Simulation summary

With harmonic transition-state theory on r2SCAN+rVV10//rev-vdW-DF2, we obtain for the reaction ZrCp2* + H* → Zr(Cp)* + CpH* on Al-terminated D023-ZrAl3(110) (remark: the same calculation in rev-vdW-DF2 missed its lab check on barriers; the path may rise further; only an estimate, as no saddle converged) a common logarithm of the rate constant of the forward reaction in s⁻¹ per site, at 200 °C and unit coverages of -1.5, a common logarithm of the rate constant of the forward reaction in s⁻¹ per site, at 300 °C and unit coverages of 1.0, a common logarithm of the rate constant of the forward reaction in s⁻¹ per site, at 400 °C and unit coverages of 2.7 and a lg(k_rev/s⁻¹) at 300 °C, site-normalised, unit coverages of 1.0.
With LAK on r2SCAN+rVV10 geometries, we obtain for Cl-doped 2H-MoS2 (P63/mmc) with 1.56% of S sites substituted (5.8×10²⁰ cm⁻³) (bulk layered crystal, periodic array of neutral dopants, at the undoped r2SCAN+rVV10 lattice, site symmetry m, no spin-orbit coupling) (remark: not checked against measurements) a calculated bandgap of the undoped material of 1.080 eV.
With r2SCAN-D4//ωB97X-D3(BJ), we obtain for the gas-phase ion-pair formation e⁻ + InMe(NMe2)2 → InMe(NMe2)⁻ + NMe2⁺ (rearranged) + e⁻ (remark: not checked against measurements) a thermochemical threshold at 0 K of 6.60 eV.
Calculations on an O atom (bonded to 3 In; 3.10 Å from the defect) at an O vacancy (charge +2; the missing O was bonded to 2 In and 2 Zn; nearest metals Zn at 2.2 Å, In at 2.5 Å, Zn at 2.6 Å, In at 2.7 Å and Zn at 3.6 Å) in amorphous In-Ga-Zn oxide (In:Ga:Zn = 3:1:1) with LAK on r2SCAN geometries (remark: such values missed their lab check; a learned potential made the glass) yield a ¹⁷O quadrupolar coupling constant C_Q of 5.06 MHz.
Calculations on interstitial N in RuO2 (space group P42/mnm) (most stable site, N takes a site of O and pushes that atom out, N next to 1 O, host O displaced off the lattice sites, N taken from N2 gas) with DFT (r2SCAN) (remark: not checked against measurements; run without spin, though r2SCAN would give the crystal moments) yield an energy of solution ΔE_sol (ZPE not included) of 3.94 eV and an E_sol (with ZPE) of 3.98 eV.
With LAK on r2SCAN geometries, we obtain for an O atom (bonded to 3 In and 1 Zn at 2.01 to 2.26 Å) in amorphous indium-zinc oxide (2:1 In:Zn) (defect-free, quenched sample 4) (remark: such values missed their lab check; a learned potential made the glass) a ¹⁷O quadrupolar coupling constant C_Q of 1.18 MHz.
With r2SCAN+rVV10, we obtain for AlN in the flat-layer P6_3/mmc-type hexagonal structure (planarity imposed), with Be on 12.5% and Zr on 12.5% of cation sites (stress-free, one quasi-random Al36Be6Zr6N48 cell) a V/N_cation of 20.34 Å^3 and a c/a axial ratio of 1.298.
With DFT (PBEsol), we obtain for the band of the O-H stretch of weakly hydrogen-bonded OH bonded to Si (one mode per cell) at the reacting site before the step O-HfCl3* + H → O-HfCl2* + HCl (earlier: HfCl4 binds at O-H and loses Cl as HCl) on (101)-oriented alpha-cristobalite SiO2 with 4.9 Q3 Si-OH surface sites per nm² (1.6 nm² cell) (remark: not checked against measurements) an out-of-plane IR intensity per cell of 140 km/mol.
With HSE06 on r2SCAN+rVV10 geometries, we obtain for polar orthorhombic (Pca21) HfO2 with Ba on 6.25% of the cation sites and Ta on 12.5% of the cation sites (stress-free, one quasi-random Hf26Ta4Ba2O64 cell, uniform polarization reversal with the polar and spacer layers swapping roles) a calculated bandgap (at the transition state) of 4.92 eV.
With harmonic transition-state theory on rev-vdW-DF2, we obtain for Ti(N(CH3)2)2Cl2* ⟶ Ti(N(CH3)2)Cl2* + N(CH3)2* at the Si/Ti-terminated Ti5Si3(0001) surface (remark: this method missed its lab check on barriers; the program warned about an electronic state; the barrier may be far too high, as the path may not begin at the reactant's lowest pose; it probably has a faster way to split) a decadic logarithm of the forward rate coefficient in s⁻¹ at 200 °C of 7.6, a decadic logarithm of the forward rate coefficient in s⁻¹ at 300 °C of 8.5, a decadic logarithm of the forward rate coefficient in s⁻¹ at 400 °C of 9.2, a lg(k_rev/s⁻¹) at 300 °C, site-normalised, unit coverages of -1.0 and a log10 of the reaction probability per incident gas molecule at 300 °C of 0.0.
Calculations on Li migration by the interstitial mechanism in Nb2N (space group P-31m) with DFT (r2SCAN) yield a Bader charge on Li at the saddle point of 0.74 e, a magnetic moment of Li at the transition state of 0 μ_B, a relaxation volume at the saddle point of 9.1 Å^3, a shortest Li-Nb interatomic distance at the saddle point of 2.05 angstrom and a shortest Li-N interatomic distance at the saddle point of 2.61 angstrom.
Calculations on a 5-layer stack of MoSe2 in AbA CaC BcB CaC AbA stacking (sites lettered from the bottom, anions in capitals) with DFT (LDA) (remark: not checked against measurements; the LDA lacks long-range dispersion) yield a binding energy per pair of adjacent layers of 12.86 meV Å⁻².
Calculations on the gas-phase silylation Ni(EtCp)2 + SiH4 → Ni(EtCp)(SiH3) + EtCpH (EtCpH: 1-ethylcyclopentadiene) with PW6B95-D3(BJ)//ωB97X-D3(BJ) (remark: not checked against measurements) yield a molar reaction enthalpy ΔrH at T = 298 K of 144.4 kJ/mol.
Calculations on a Mo monomer at a close-packed step on Nb(110) with transition-state theory on RPBE with PBEsol's prefactor (remark: the same calculation in r2SCAN+rVV10 missed its lab check on barriers; the adatom is metastable, as it's lower once it enters or rearranges the surface; the slab's magnetism may be an artefact) yield a ledge-diffusion hop rate per path along the step bottom at 25 °C of 870000 s⁻¹, a ledge-diffusion hop rate per path along the step bottom at 100 °C of 1.7e+07 s⁻¹, a ledge-diffusion hop rate per path along the step bottom at 250 °C of 4.7e+08 s⁻¹ and a ledge-diffusion hop rate per path along the step bottom at 400 °C of 3e+09 s⁻¹.
With DFT (r2SCAN), we obtain for one impact of a neutral 25 eV Ar atom on hydroxylated monoclinic HfO2 (001) surface with a bridging-OH density of 7.6 nm⁻² (incident along the normal, aimed at a point 0.1 Å from the highest Hf atom, on a line that passes 1.83 Å from O at the top and 1.78 Å from O 0.3 Å below the top, slab at 0 K) (remark: not checked against measurements; one trajectory, not a mean; too near zero to tell its sign) a net energy change of the relaxed slab plus any departed species at rest, relative to the pristine slab and the free projectile of 0.02 eV.
Calculations on a Ga atom (bonded to 4 O; to 5 O without the defect; 2.16 Å from the defect) at an O vacancy (charge 0; the missing O was bonded to 1 Ga and 3 Zn; nearest metals Zn at 1.6 Å, Zn at 1.6 Å, Zn at 1.9 Å, Ga at 2.2 Å and Ga at 3.2 Å) in amorphous gallium-zinc oxide (1:1 Ga:Zn) with HSE06 on r2SCAN geometries (remark: such values missed their lab check; a learned potential made the glass) yield a quadrupole interaction constant C_Q of the ⁷¹Ga nucleus of 24.2 MHz.
Calculations on an O atom (bonded to 3 In at 2.06 to 2.28 Å) in amorphous In-Ga oxide (In:Ga = 2:1) (defect-free, quenched sample 3) with r2SCAN with semicore states (remark: such values missed their lab check; a learned potential made the glass) yield a ¹⁷O quadrupolar coupling constant C_Q of 6.39 MHz.
With PBEsol on rescaled r2SCAN geometries, we obtain for (01-12) cleavage with Si replacing Al atoms at the fracture plane in aluminum oxide Al2O3 (space group R-3c) (corundum-type structure, 2.05 Si per nm² or 1 per 2 primitive cells of the plane, neutral cell, cut between atomic planes 1.35 Å apart, with O outermost on both sides) (remark: not checked against measurements) a change in the work of rigid separation from the pure host value, per silicon atom of -1.17 eV, a peak cohesive stress in unrelaxed cleavage, approximated by the stress at r2SCAN's peak-stress opening of 37.9 GPa and an estimated change in peak cohesive stress (σ_max − σ_max,pure)/σ_max,pure at the r2SCAN peak-traction opening of -5.7 %.
With DD-r2SCAN, we obtain for the C-Ti pair (C_Si–Ti_Si) in beta-Si3N4 (space group P63/m) (net spin 0 μB at charge -2 and 1 μB at charge -3, in a metastable form at charge -2) (remark: it has rearranged away from the named sites; such values missed their lab check) a free-to-bound emission linewidth at 0 K (electron capture in charge state -2) of 0.58 eV and an emission FWHM at 0 K for hole capture in charge state -3 of 0.56 eV.
Calculations on the ligand transfer F* + AlCl(CH3)2 → CH3* + AlFCl(CH3), which hands CH3 to a top In atom (originally bonded to 3 O and 3 F; already with 2 CH3 in place of as many F; already 2.7 Å from its original site) on fluorinated In2O3(111) surface of the bixbyite phase at a F coverage of 3.4 nm⁻² (1.78 nm² cell) with rev-vdW-DF2//r2SCAN+rVV10 (remark: not checked against measurements; the reagent may bind far more strongly at the surface's O) yield an energy of adsorption before the reaction step (negative if bound) of -2.16 eV.
Calculations on 2H-WSe2 (P63/mmc) with Te on 1% of the Se sites (3.2×10²⁰ cm⁻³) (bulk layered crystal, periodic array of neutral dopants, at the undoped r2SCAN+rVV10 lattice, no spin-orbit coupling) with LAK on r2SCAN+rVV10 geometries (remark: not checked against measurements) yield a free carriers per dopant in the host bands of 0.00.
Calculations on a surface Mo atom (bonded to 10 Mo, and to W and 2 Cl of the adsorbate; 0.1 Å above the adsorbate-free surface's top heavy atom) beside intact adsorbed WOCl4 on bare Mo(110) (coverage 0.89 per nm²) with r2SCAN on r2SCAN+rVV10 geometries (remark: partly dissociated, with a bond stretched by over 18%; at best metastable, as a reacted form is lower) yield a Bader charge on Mo in the ground state of 0.22 e and a QTAIM charge of Mo in the presence of the core hole, including the hole's charge of -0.22 e.
With ωB97M-V/C-PCM//B3LYP-D4, we obtain for hydrolysis of the Si–N bond in the silicon nitride cluster model Si(OH)3-NHSiH3 by water in aqueous solution (4 further explicit waters, in pure water, an alternative to the lowest path found, associative path) (remark: this method missed its lab check; ωB97M-V's Si-N barriers are far below those from measured etch rates) a Gibbs energy of activation at 25 °C taken as the largest increase from the reactants or any preceding minimum of 93.0 kJ/mol.
With ωB97X-D3(BJ), we obtain for gaseous PtH2(CO)2 a dipole moment of 2.02 D.
With RPBE, we obtain for a threefold-coordinated Ge atom with one dangling bond and three Ge neighbours, near the interface between GeO2 and Ge(001) (1.5 Å into the Ge from interface 2, total charge 0, reaction: Ge• + H2O → Ge-OH + H) (remark: one path at one site in one model; the end is hardly a minimum; the climb out of an intermediate well exceeds this barrier; more than one step, with one saddle converged; no saddle lies above both ends; not checked against measurements) a reverse barrier of 0.00 eV.
Calculations on Zn on Ga's site in GaAlSb2 (space group P-4m2) (an ordered alloy, with the pure elements as reservoirs) with r2SCAN+rVV10 with HSE06 band edges (remark: not checked against measurements) yield a defect formation enthalpy with the Fermi energy at midgap of 0.29 eV and a most stable charge state with the Fermi level at midgap of -1 e.
Calculations on fluorine substituting for oxygen in amorphous indium gallium zinc oxide (In:Ga:Zn = 3:1:2) with HISS (remark: a learned potential made the glass; not checked against measurements; the sites that gave a value needn't be typical; some of the neutral vacancies are shallow in r2SCAN, and may ionise in a larger cell) yield a standard deviation over sites of the Fermi level, counted upwards from the conduction band minimum, at which the ion takes two electrons and parts into a neutral O vacancy and a distant ion (charge +1) of 0.32 eV.
With DFT (r2SCAN), we obtain for an O atom (bonded to 1 In, 2 Ga and 1 Zn; 2.67 Å from the defect) at interstitial H (charge -1; as H on metal; nearest metals Ga at 1.6 Å, Zn at 2.1 Å, In at 2.8 Å, Zn at 3.0 Å and Zn at 3.2 Å) in amorphous multicomponent oxide with In, Ga and Zn cations in a mole ratio of 1:2:1 (remark: such values missed their lab check; a learned potential made the glass; usually not the lowest form at this charge) a ¹⁷O quadrupolar coupling constant C_Q of 3.11 MHz and an asymmetry parameter η of the electric field gradient tensor of 0.84.
Calculations on the second transition state in the aqueous oxidation of the Si-Si bond of Si(OH)3-SiH2PH2 (a cluster model of phosphorus-doped silicon) by H2O2 (3 further explicit waters, etchant at 1 mol/L, multistep oxidation; at this point: H transfer) with ωB97M-V/SMD//B3LYP-D4 yield a Wiberg bond index of the Si–Si bond to the leaving group of 0.82, a partial charge on the central Si from IAO population analysis of 1.54 e and a charge of the departing Si atom in the intrinsic atomic orbital basis of 0.27 e.
Calculations on SiH3Cl(ads) → SiH2Cl(ads) + H(ads) on Si-terminated tetragonal MoSi2(112), N(CH3)2-precovered at 4.0 nm⁻² (1.24 nm² cell) with RPBE//rev-vdW-DF2 yield a reverse activation barrier from the separately adsorbed products of 1.29 eV and an ETS relative to the gas-phase reactant of 1.57 eV.
With r2SCAN+rVV10, we obtain for magnesium-doped o-Hf0.75Zr0.25O2 (Pbcn), dopant content 3.12% of cation sites, compensating oxygen-vacancy content 1.56% of oxygen sites (stress-free, one quasi-random Hf23Zr8MgO63 cell) (remark: not checked against measurements) a calculated bandgap (counting any defect levels) of 4.33 eV.
Calculations on gaseous Mn(CF3)(CO)4 (name: tetracarbonyl(trifluoromethyl)manganese) with B2GP-PLYP-D3(BJ)//ωB97X-D3(BJ) (remark: not checked against measurements) yield a vertical IE of 9.73 eV, a vertical EA of 2.14 eV, an adiabatic EA of 3.07 eV and a vertical photodetachment energy of the anion of 3.50 eV.